First-principles data

Crystal  Case  Functional  Remark  Result
bare W(100)  one impact of a neutral 8 eV He atom, incident along the normal, on a line that passes 1.29 Å from W at the top and 1.64 Å from W at the top, slab at 0 K, depths below the host's highest atom, negative above it  r²SCAN molecular dynamics  one trajectory, not a mean  slab kinetic energy at 26.4 fs 0.41 eV; slab kinetic energy at 31 fs 0.48 eV; slab kinetic energy at 35.5 fs 0.54 eV; slab kinetic energy at 39.9 fs 0.60 eV; slab kinetic energy at 43.6 fs 0.57 eV; slab kinetic energy at 50.6 fs 0.49 eV
clean (111)-oriented copper surface  one impact of a neutral 25 eV O atom, projectile launched perpendicular to the surface, aimed to miss one top-layer copper atom by 0.71 Å and another by 1.90 Å, 0 K target, depths taken from the highest host atom, negative above it  r²SCAN molecular dynamics  the total energy wasn't well conserved; one trajectory, not a mean  slab kinetic energy at 0.5 fs 0.00 eV; slab kinetic energy at 4.1 fs 0.00 eV; slab kinetic energy at 7.6 fs 0.01 eV; slab kinetic energy at 11.3 fs 0.46 eV; slab kinetic energy at 12.6 fs 2.33 eV; slab kinetic energy at 16.1 fs 8.09 eV
H/Si(100)-(2×1) (two H per dimer, one on each atom)  one impact of a neutral 50 eV Ar atom, normal incidence, aimed at a point 0.1 Å from the middle of the widest gap between the top atoms, trajectory passing 1.91 Å from a Si atom 1.2 Å below the top and 0.15 Å from a Si atom 2.5 Å below the top, slab at 0 K, depth measured down from the host's highest atom, negative above it  r²SCAN molecular dynamics  one trajectory, not a mean  slab kinetic energy at 0.8 fs 0.00 eV; slab kinetic energy at 5 fs 0.00 eV; slab kinetic energy at 9.2 fs 0.00 eV; slab kinetic energy at 13.4 fs 0.01 eV; slab kinetic energy at 17.6 fs 0.03 eV; slab kinetic energy at 22 fs 0.26 eV
reconstructed adsorbate-free β-Si₃N₄(0001)  one impact of a neutral 50 eV Ar atom, impact at θi = 75°, aimed 1.55 Å off N lying 0.5 Å below the top and 1.64 Å off Si lying 0.9 Å below the top, slab held at 0 K, depths counted downward from the highest host atom, negative above it  r²SCAN molecular dynamics  one trajectory, not a mean  slab kinetic energy at 0.8 fs 0.00 eV; slab kinetic energy at 5 fs 0.00 eV; slab kinetic energy at 9.2 fs 0.00 eV; slab kinetic energy at 13.4 fs 0.00 eV; slab kinetic energy at 17.6 fs 0.00 eV; slab kinetic energy at 21.7 fs 0.00 eV
α-cristobalite SiO₂(101) with 4.9 single silanols per nm², after adding 4.9 HCl per nm²  one impact of a neutral 25 eV Ar atom, straight down the normal, aimed 1.69 Å off the H atom sitting 0.7 Å above the top and 1.79 Å off the O atom at the top, slab at 0 K, depth measured downward from the host's highest atom, negative above  r²SCAN molecular dynamics  one trajectory, not a mean  slab kinetic energy at 36.9 fs 0.33 eV; slab kinetic energy at 43.1 fs 0.98 eV; slab kinetic energy at 66.5 fs 7.39 eV; slab kinetic energy at 147.5 fs 8.71 eV; slab kinetic energy at 210.5 fs 6.46 eV; slab kinetic energy at 277.7 fs 6.30 eV
initially bare TiN(100), after 11.2 exchanges per nm² of N for 2 O  one impact of a neutral 25 eV Ar atom, perpendicular incidence, path missing O (0.4 Å above the top) by 1.72 Å and O (0.2 Å above the top) by 1.61 Å, slab temperature 0 K, depth origin at the host's highest atom, increasing downward  r²SCAN molecular dynamics  one trajectory, not a mean  slab kinetic energy at 1.2 fs 0.00 eV; slab kinetic energy at 7.1 fs 0.00 eV; slab kinetic energy at 13 fs 0.01 eV; slab kinetic energy at 19 fs 0.21 eV; slab kinetic energy at 26.6 fs 2.47 eV; slab kinetic energy at 29.4 fs 4.79 eV
bare amorphous InGaZnO4  one impact of a neutral 25 eV Ar atom, incident along the normal, on a line that passes 1.57 Å from Ga 1.9 Å below the top and 1.76 Å from O 2.2 Å below the top, slab at 0 K, depths below the host's highest atom, negative above it  r²SCAN molecular dynamics  one trajectory, not a mean; a learned potential made the glass  slab kinetic energy at 31.7 fs 1.10 eV; slab kinetic energy at 38.5 fs 2.01 eV; slab kinetic energy at 60.5 fs 5.63 eV; slab kinetic energy at 100.4 fs 8.11 eV; slab kinetic energy at 155.4 fs 8.86 eV; slab kinetic energy at 255.9 fs 8.09 eV
hydroxylated monoclinic HfO2(-111), with 2.3 terminal OH and 2.3 bridging OH per nm², after adding 3.1 HF per nm²  one impact of a neutral 25 eV Ar atom, normal incidence at 0 K, aimed 0.1 Å off the highest Hf, the path missing an F 0.3 Å above the top by 0.69 Å and an Hf 1.6 Å below the top by 0.10 Å, z measured downward from the host's highest atom, negative above it  r²SCAN molecular dynamics  the total energy wasn't well conserved; one trajectory, not a mean  slab kinetic energy at 1.2 fs 0.00 eV; slab kinetic energy at 7.1 fs 0.00 eV; slab kinetic energy at 13 fs 0.06 eV; slab kinetic energy at 20.4 fs 3.55 eV; slab kinetic energy at 29.8 fs 12.13 eV; slab kinetic energy at 42 fs 11.38 eV
rearranged form of amorphous Al2O3 with F  one impact of a neutral 50 eV Ar atom, incident along the normal, aimed at a point 0.1 Å from the highest atom, which is F, on a line that passes 0.07 Å from F 1.3 Å above the top and 0.98 Å from Al at the top, slab at 0 K, depths below the host's highest atom, negative above it  r²SCAN molecular dynamics  one trajectory, not a mean; a learned potential made the glass  slab kinetic energy at 374.7 fs 10.49 eV
GaN(0001), with three Cl for every four top Ga atoms  one impact of a neutral 50 eV Ar atom, incident along the normal, on a line that passes 1.65 Å from Cl 1.8 Å above the top and 1.91 Å from Cl 1.8 Å above the top, slab at 0 K, depths below the host's highest atom, negative above it  r²SCAN molecular dynamics  the total energy wasn't well conserved; one trajectory, not a mean  slab kinetic energy at 29.9 fs 18.05 eV; slab kinetic energy at 56.2 fs 24.99 eV; slab kinetic energy at 101.9 fs 15.64 eV; slab kinetic energy at 166.7 fs 17.51 eV; slab kinetic energy at 206 fs 23.57 eV; slab kinetic energy at 247.5 fs 17.85 eV
clean MgO(100)  one impact of a neutral 50 eV Ar atom, incident along the normal, aimed at a point 0.1 Å from the highest Mg atom, on a line that passes 0.10 Å from Mg at the top and 0.09 Å from O 2.1 Å below the top, slab at 0 K, depths below the host's highest atom, negative above it  r²SCAN molecular dynamics  one trajectory, not a mean  slab kinetic energy at 28 fs 26.54 eV; slab kinetic energy at 69.4 fs 16.49 eV; slab kinetic energy at 112.9 fs 19.01 eV; slab kinetic energy at 148.3 fs 17.18 eV; slab kinetic energy at 165.2 fs 13.21 eV; slab kinetic energy at 200.7 fs 12.48 eV
p(2×1)-O/Mo(110) with O at 0.5 ML in 3-fold hollow sites  one impact of a neutral 50 eV Ar atom, at normal incidence, aiming point 0.1 Å from the highest-lying atom (O), impact line 0.10 Å from O 1.1 Å higher than the top and 1.65 Å from Mo at the top, slab temperature 0 K, depths taken below the host's highest atom, negative above it  r²SCAN molecular dynamics  one trajectory, not a mean  slab kinetic energy at 36.9 fs 37.67 eV; slab kinetic energy at 70.3 fs 25.73 eV; slab kinetic energy at 93.5 fs 19.91 eV; slab kinetic energy at 115.3 fs 14.52 eV; slab kinetic energy at 138.9 fs 10.64 eV; slab kinetic energy at 180.9 fs 17.10 eV
single free layer of graphene  one impact of a neutral 15 eV Ar atom, incident along the normal, aimed at a point 0.1 Å from the highest C atom, on a line that passes 0.10 Å from C at the top and 1.36 Å from C at the top, slab at 0 K, depths below the host's highest atom, negative above it  r²SCAN molecular dynamics  one trajectory, not a mean  slab kinetic energy at 140.4 fs 7.55 eV